Simulation summary

Task: estimate the transition-state theory on HSE06-D3(BJ)//r2SCAN+rVV10 result for the reaction SiH3CH3(g) → SiH2CH3* + H* (dissociative adsorption) at the two atoms of one dimer (bare Si and bare Si) on adsorbate-free Si(001)-(2×1) with one Ga atom immediately below the reaction site (periodic surface cell, 2.36 nm²) (remark: r2SCAN+rVV10 missed its lab check on barriers).
Answer: log10 of the rate of crossing the barrier in s⁻¹ (from the gas at 1 Torr, per free site, 400 °C) 3.7, log10 of the rate of crossing the barrier in s⁻¹ (from the gas at 1 Torr, per free site, 600 °C) 3.3, log10 of the rate of crossing the barrier in s⁻¹ (from the gas at 1 Torr, per free site, 800 °C) 3.1, log10 of the rate of crossing the barrier in s⁻¹ (from the gas at 1 Torr, per free site, 1000 °C) 3.0, log10 of the rate constant of crossing the barrier in s⁻¹ (from the adsorbed state, 400 °C) 9.3 and log10 of the rate constant of crossing the barrier in s⁻¹ (from the adsorbed state, 600 °C) 10.0

Task: estimate the HSE06 result for a pair made of the H interstitial and the H interstitial in θ-aluminum(III) oxide (C2/m) (most favourable atomic arrangement for each defect charge) (remark: the pair may not be bound; not checked against measurements).
Answer: transition level above valence band (0/-2) 5.07 eV, pressure coefficient of the transition level's height above the valence band (0/-2) 15 meV/GPa and pressure coefficient of the transition level's depth below the conduction band (0/-2) 31 meV/GPa

Q: What does HSE06 on r2SCAN geometries give for an O atom (of a hydroxyl; neighbours In at 2.20 Å (which has 6 O), In at 2.22 Å (6 O), In at 2.22 Å (6 O); H at 0.982 Å; 0.98 Å from the defect) at interstitial H (charge +1; as a hydroxyl; nearest metals Zn at 2.4 Å, Zn at 2.4 Å, In at 2.7 Å, In at 2.7 Å and In at 2.7 Å) in amorphous InGaZnO4 with a low mass density of 5.24 g cm⁻³ (remark: such values missed their lab check; a learned potential made the glass)?
A: The quadrupole coupling C_Q of ¹⁷O is -5.72 MHz and the field-gradient asymmetry η is 0.43.

Q: What does PBEsol on HSE06 geometries give for Ga on Hf's site in HfZrO4 (Pc) (polar orthorhombic phase, Hf and Zr in alternate (001) planes, charge -2, spin 1/2, about C1 symmetry, nucleus: Ga with 3 O at 1.96 to 2.12 Å, part of the defect and with the most spin) (remark: this charge is never the stable one)?
A: The quadrupole coupling eQVzz/h of ⁶⁹Ga is 16.0 MHz and the net spin on the atom (in its Voronoi cell) is 0.421 electrons.

Q: What does r²SCAN give for a Zn atom (bonded to 4 O; 3.23 Å from the defect) at interstitial H (charge -1; as H on metal; nearest metals Zn at 1.6 Å, In at 2.1 Å, Zn at 2.6 Å, Zn at 3.2 Å and Zn at 3.2 Å) in amorphous In-Zn-O with In:Zn = 1:5 (remark: not checked against measurements; a learned potential made the glass; usually not the lowest form at this charge; without the cell's charged background, about 0.2 eV higher per unit of positive charge; with the core hole its sign may differ)?
A: The initial-state Zn 1s binding-energy shift (relative to its element's mean in the defect-free film) is 0.25 eV and the initial-state Zn 1s binding-energy shift (relative to the same atom without the defect) is -0.02 eV.

Task: estimate the r2SCAN+rVV10+SOC result for Cl_S point defect in suspended monolayer 1T-PtS2 (remark: such values missed their lab check).
Answer: transition level above valence band (+1/0) 0.96 eV, transition level below conduction band (+1/0) 1.06 eV, transition level relative to the vacuum level (+1/0) -5.64 eV, transition level above valence band (0/-1) 2.01 eV, transition level below conduction band (0/-1) 0.01 eV and transition level relative to the vacuum level (0/-1) -4.59 eV

Q: What does PBEsol give for Σ3 [1-10] tilt ATGB in fcc Al with (22-1) and (001) terminating planes (remark: the same calculation in r2SCAN missed its lab check)?
A: The grain boundary energy is 0.380 J/m².

Task: estimate the rev-vdW-DF2 result for the reaction Ru(dmbd)(CO)3* → Ru(CO)3* + dmbd* on Ru(0001) precovered with 1.3 dmbd per nm² (1.59 nm² cell, dmbd: 2,3-dimethylbutadiene) (remark: this method missed its lab check on clean surfaces' barriers; a lower path may have been missed; only an estimate, as no saddle converged).
Answer: energy of the transition state relative to the gas-phase reactant -2.37 eV

Q: What does r2SCAN+rVV10 give for tetragonal (P42/nmc) ZrO2 with Mg on 6.25% of the cation sites and compensating vacancies on 3.12% of the O sites (clamped to the polar phase's (111) plane at -2% biaxial strain, in its own lowest orientation, one quasi-random Zr30Mg2O62 cell) (remark: this method missed its lab check)?
A: The mean static permittivity (at fixed strain) is 34.7, the static permittivity normal to the film (at fixed strain, with its fourfold axis at about 55° to the film's normal) is 37.5, the lowest principal static permittivity (at fixed strain) is 20.1, the middle principal static permittivity (at fixed strain) is 39.1 and the highest principal static permittivity (at fixed strain) is 45.0.

Q: What does r²SCAN give for a Zn atom (bonded to 5 O; to 4 O without the defect; 3.84 Å from the defect) at an O vacancy (charge 0; the missing O was bonded to 1 In, 1 Ga and 1 Zn; nearest metals Ga at 1.4 Å, Zn at 1.5 Å, In at 2.8 Å, Ga at 3.3 Å and Zn at 3.5 Å) in amorphous InGaZnO_x (In/Ga/Zn molar ratio 1/1/4) (remark: such values missed their lab check; a learned potential made the glass)?
A: The quadrupole coupling C_Q of ⁶⁷Zn is 15.0 MHz and the field-gradient asymmetry η is 0.61.

Task: estimate the DD-RSH-CAM result for the W interstitial in monoclinic hafnium(IV) oxide (P21/c) (remark: a lower state may be missing; spin-orbit coupling matters here, and is left out; less sure for a partly filled d or f shell; an unsure finite-size correction; this method missed its lab check).
Answer: transition level above valence band (+6/+5) 1.52 eV and transition level below conduction band (+6/+5) 5.26 eV

Task: estimate the r2SCAN+rVV10 result for a freestanding (100)-oriented brookite (Pbca) TiO2 film 6 cation layers thick (indexed with a = 9.2 Å, b = 5.4 Å, c = 5.1 Å, coverage of 4 H2O per 28 Å² on each surface) (remark: not checked against measurements).
Answer: effective coordination number in cation layer 1 (counted from the surface, mean of both faces) 5.5, effective coordination number in cation layer 2 (counted from the surface, mean of both faces) 5.9 and effective coordination number in cation layer 3 (counted from the surface, mean of both faces) 5.8

Task: estimate the optB86b-vdW result for a bilayer of WSSe (S-W-Se from the bottom) in AbA CaC stacking (stacking listed bottom to top, anions in uppercase) (remark: not checked against measurements).
Answer: valence band maximum relative to the vacuum above -4.498 eV and conduction band minimum relative to the vacuum above -3.485 eV

Q: What does r²SCAN give for interstitial Cl in a stack of orthorhombic Hf0.5Zr0.5O2 between TiN(111) electrodes with 5.6 more O per nm² (d = 1.5 Å from the electrode's outermost plane, interface 1, 6.3×10¹³ cm^-2) (remark: one site in one model; the defect moves or rebonds away from this site; the oxide holds a little charge at the Fermi level; only its sign was checked against measurements)?
A: The shift of the electron barrier (positive if the effective work function rises) is -0.06 eV.

Task: estimate the r²SCAN result for amorphous SiBCN with 8% H and one added Na atom (for q = +1, averaged over cells with only the lowest-energy site of each counted) (remark: this method missed its lab check; the glass is a bond-switching model; the guest binds to a flaw of the glass in some cells).
Answer: distance from Na to its nearest atom 2.41 Å

Task: estimate the r2SCAN+rVV10//rev-vdW-DF2 result for the reaction SiOH* → OH* + Si* on Si-terminated tetragonal WSi2(112) (remark: the same calculation in rev-vdW-DF2 missed its lab check; no saddle, as the path falls straight to the products).
Answer: energy of the proposed path's top above the adsorbed reactant 0.51 eV